We ran LDA on La2Ge2Se (space group R-3m) and found that its minimum optical phonon frequency ω_min at the Γ point (imaginary modes negative) is 95.85 cm⁻¹.
When Sc4Au3In (space group R-3m) is calculated with HSE06, the minimum optical phonon frequency ω_min at the Γ point (imaginary modes negative) is 19.74 cm⁻¹.
When Cd5Sn3Se8 (space group R-3m) is calculated with PBEsol, the minimum optical phonon frequency ω_min at the Γ point (imaginary modes negative) is 40.11 cm⁻¹.
We ran PBEsol on AgCdBi (space group C2/m) (lattice fixed to that of AgZnBi) and found that its minimum optical phonon frequency ω_min at the Γ point (imaginary modes negative) is 36.64 cm⁻¹.
We ran SevenNet-l3i5 (machine-learned potential) on Heusler MnCo2Sn (uniaxially strained by -1.5% along [110]) and found that its minimum optical phonon frequency ω_min at the Γ point (imaginary modes negative) is 118.5 cm⁻¹.
When Ba3BeN2Se (space group P4/mmm) is calculated with PBEsol, the minimum optical phonon frequency ω_min at the Γ point (imaginary modes negative) is -136.4 cm⁻¹.
When CdHg2Zn2S5 (space group I-4m2) is calculated with MACE-MPA-0 (machine-learned potential), the minimum optical phonon frequency ω_min at the Γ point (imaginary modes negative) is 26.55 cm⁻¹.
We ran PBEsol on Rb3GaH6 (space group Fm-3m) and found that its minimum optical phonon frequency ω_min at the Γ point (imaginary modes negative) is -205.1 cm⁻¹, its average high-frequency dielectric constant is 3.682, its long-wavelength index of refraction (isotropic average) is 1.919 and its extraordinary minus ordinary refractive index is 0.000.
We ran PBEsol on LaAuGe2 (space group R-3m) and found that its minimum optical phonon frequency ω_min at the Γ point (imaginary modes negative) is 91.55 cm⁻¹, its e-ph resistivity at 300 K (I ∥ ab) is 24.52 uOhm cm, its c-axis resistivity due to electron-phonon scattering at 300 K is 33.56 uOhm cm, its EPC constant λ is 0.239 and its electron MFP at 300 K is 12.59 nm.
We ran HSE06 on LaCuAs (space group P63/mmc) (lattice fixed to that of LaAgAs) and found that its minimum optical phonon frequency ω_min at the Γ point (imaginary modes negative) is 82.04 cm⁻¹.
When Hf2Ge (space group I4/mcm) (+3% shear, axes [001] and [110]) is calculated with r2SCAN, the minimum optical phonon frequency ω_min at the Γ point (imaginary modes negative) is 92.32 cm⁻¹.
When Cs2CoS2F (space group P-3m1) is calculated with SOGGA11, the minimum optical phonon frequency ω_min at the Γ point (imaginary modes negative) is 31.16 cm⁻¹.